Computed values

PBEsol predicts that CaBe₂PAs [I4mm] has a formation energy from the elements of -0.62 eV per atom.

rVV10 gives In₆P₄SbAs [Cm] (remark: doubtful: it includes the strain energy of another functional's geometry) a formation energy from the elements of -0.14 eV per atom.

PBEsol predicts that Zn₃GaAl [P6₃mc] has a formation energy from the elements of 0.03 eV per atom.

HSE06 gives Sc2IrZn [Fm-3m] (remark: doubtful: it includes the strain energy of another functional's geometry) a formation energy from the elements of -0.82 eV per atom.

HSE06 predicts that Ta₅W₃ [Cmmm] (remark: doubtful: it includes the strain energy of another functional's geometry) has a formation energy from the elements of -0.06 eV per atom.

AM05 predicts that CdSnTeO₆ [P312] (remark: doubtful: it includes the strain energy of another functional's geometry) has a formation energy from the elements of -1.16 eV per atom.

r2SCAN predicts that SrMg₂AsSb [P3m1] has a formation energy from the elements of -1.03 eV per atom.

mBEEF gives Ta2VC3 [P-3m1] a formation energy from the elements of -0.52 eV per atom.

PET-MAD-S 1.6 (machine-learned potential) predicts that BaZnIn₃ [I4̄m2] has a formation energy from the elements of -0.45 eV per atom.

PBEsol gives NbMn4Mg [F-43m] a formation energy from the elements of -0.04 eV per atom.

HSE06 predicts that Si7C [Pm] has a formation energy from the elements of 0.19 eV per atom.

LDA gives ordered Cs₀.₅Li₀.₅Cl [P4/nmm] a formation energy from the elements of -2.11 eV per atom.

PET-OMAD-S (machine-learned potential) gives Zr₄GaC₂P [P6̄m2] a formation energy from the elements of -1.00 eV per atom.

HSE06 predicts that HfNiCuIn [F4̄3m] (remark: doubtful: it includes the strain energy of another functional's geometry) has a formation energy from the elements of -0.36 eV per atom.

mBEEF gives K₂NaSb [F4̄3m] a formation energy from the elements of -0.47 eV per atom.

LDA gives NiCuC₄N₄ [Cmcm] (remark: doubtful: it includes the strain energy of another functional's geometry) a formation energy from the elements of 0.45 eV per atom.

LDA predicts that ordered HgSe₀.₅Te₀.₅ [Pmc2₁] (remark: doubtful: it includes the strain energy of another functional's geometry) has a formation energy from the elements of -0.17 eV per atom.

PBEsol predicts that Nb₂W₂CN [I4̄m2] has a formation energy from the elements of -0.49 eV per atom.

SevenNet-0 (machine-learned potential) predicts that B₄AlSb₃As₂ [Imm2] has a formation energy from the elements of 0.20 eV per atom.

LDA predicts that HfCdNAs [R3̄m] (remark: doubtful: it includes the strain energy of another functional's geometry) has a formation energy from the elements of -0.90 eV per atom.

PBEsol gives NbCu₅ [Cmmm] a formation energy from the elements of 0.11 eV per atom.

PET-OMat-S (machine-learned potential) predicts that K₂ThPbSeS₃ [Pm] has a formation energy from the elements of -1.41 eV per atom.

TPSS predicts that Sc2AgSn [Fm-3m] has a formation energy from the elements of -0.51 eV per atom.

r²SCAN+SOC gives TaIr₂Cu [I4/mmm] a formation energy from the elements of -0.49 eV per atom.